transition-state theory on r2SCAN+rVV10 predicts that tetrakis(dimethylamido)molybdenum adsorbed on a full inhibitor layer of bis(dimethylamino)dimethylsilane (bound by SiMe2(NMe2)2 + H* → SiC4H12N* + C2H7N; 1.8 per nm²) on non-crystalline Al2O3 with 7.2 surface OH groups per square nanometer (supercell area 1.11 nm², p_gas = 10 Pa) (remark: not checked against measurements; one patch of a glass that a learned potential made; the slab has a lower form; with estimated vibrations) has a log₁₀ of the equilibrium fractional surface coverage of the undissociated molecule at 250 °C, reactions excluded of -9.7. transition-state theory on r2SCAN+rVV10 gives MoCl5 adsorbed on a full inhibitor layer of CF3C2H4SH (bound by CF3C2H4SH + NH2* → C3H4SF3* + NH3; 3.4 per nm²) on amorphous Si3N4 with 4.3 NH2 and 4.3 NH per nm² (1.16 nm² cell, gas at 10 Pa) (remark: not checked against measurements; one patch of a glass that a learned potential made; the slab has a lower form; with estimated vibrations) a log₁₀ of the equilibrium fractional surface coverage of the undissociated molecule at 400 °C, reactions excluded of -8.5. transition-state theory on optB88-vdW//r2SCAN+rVV10 predicts that methoxo(methyl)bis(methylcyclopentadienyl)hafnium adsorbed on a full inhibitor layer of bis(dimethylamino)dimethylsilane (bound by SiMe2(NMe2)2 → SiC4H12N* + C2H6N*; 1.3 per nm²) on clean (110) facet of W (supercell area 1.48 nm², p_gas = 10 Pa) (remark: not checked against measurements; with estimated vibrations) has a log₁₀ of the equilibrium fractional surface coverage of the undissociated molecule at 250 °C, reactions excluded of -6.5. transition-state theory on rev-vdW-DF2//r2SCAN+rVV10 gives bis(ethylcyclopentadienyl)ruthenium adsorbed on a full inhibitor layer of (dimethylamino)trimethylsilane (bound by SiMe3(NMe2) + H* → SiC3H9* + C2H7N; 2.8 per nm²) on non-crystalline SiO2 with 4.1 surface OH groups per square nanometer (supercell area 1.45 nm², p_gas = 10 Pa) (remark: not checked against measurements; one patch of a glass that a learned potential made; the slab has a lower form; with estimated vibrations) a log₁₀ of the equilibrium fractional surface coverage of the undissociated molecule at 250 °C, reactions excluded of -9.8. transition-state theory on optB88-vdW//r2SCAN+rVV10 predicts that MoO2Br2 adsorbed on a full inhibitor layer of aniline (bound by aniline → C6H6N* + ½ H2; 4.5 per nm²) on clean (100)-oriented TiN surface (supercell area 1.78 nm², p_gas = 10 Pa) (remark: not checked against measurements; it binds more strongly between the inhibitors; its electronic state is in doubt; with estimated vibrations) has a log₁₀ of the equilibrium fractional surface coverage of the undissociated molecule at 400 °C, reactions excluded of -10.2. transition-state theory on HSE06-D3(BJ)//r2SCAN+rVV10 predicts that (cyclopentadienyl)tris(dimethylamido)hafnium adsorbed on a full inhibitor layer of iodoethane (bound by EtI → C2H5* + I*; 1.7 per nm²) on non-crystalline HfO2 with 6.7 surface OH groups per square nanometer (supercell area 1.19 nm², p_gas = 10 Pa) (remark: not checked against measurements; one patch of a glass that a learned potential made; with estimated vibrations) has a log₁₀ of the equilibrium fractional surface coverage of the undissociated molecule at 250 °C, reactions excluded of -4.9. transition-state theory on r2SCAN+rVV10 predicts that 1,3-diisopropylimidazol-2-ylidene adsorbed on clean (111) facet of Cu (supercell area 1.48 nm², p_gas = 10 Pa) has a log₁₀ of the equilibrium fractional surface coverage of the undissociated molecule at 250 °C, reactions excluded of 0.0. transition-state theory on optB88-vdW//r2SCAN+rVV10 predicts that MoO2Cl2 adsorbed on a full inhibitor layer of ethanol (bound by EtOH → C2H5O* + ½ H2; 5.7 per nm²) on clean (0001) facet of Ru (supercell area 1.57 nm², p_gas = 10 Pa) (remark: not checked against measurements; the adsorbed precursor is ionized, so this holds only at about one per cell; with estimated vibrations) has a log₁₀ of the equilibrium fractional surface coverage of the undissociated molecule at 400 °C, reactions excluded of -7.3. transition-state theory on optB88-vdW//r2SCAN+rVV10 predicts that diethylzinc adsorbed on a full inhibitor layer of (dimethylamino)trimethylsilane (bound by SiMe3(NMe2) → SiC5H14N* + ½ H2; 2.0 per nm²) on bare Mo(110) (1.54 nm² cell, gas at 10 Pa) (remark: not checked against measurements; the adsorbed precursor has a lower state, perhaps behind a barrier; the inhibitors move aside, over an unknown barrier; with estimated vibrations) has a log₁₀ of the equilibrium fractional surface coverage of the undissociated molecule at 250 °C, reactions excluded of -4.1.